* iron aluminum sulfide (FeAl2S4) [I-4, No. 82]: DFT (r2SCAN) iron electric field gradient (V_zz) -14.9 ×10²¹ V/m², η of the EFG at Fe 0.45, sulfur electric field gradient (V_zz) -6.76 ×10²¹ V/m², η of the EFG at S 0.45, magnitude of C_Q(S) 11.3 MHz, frequency of the uppermost S NQR line 5.86 MHz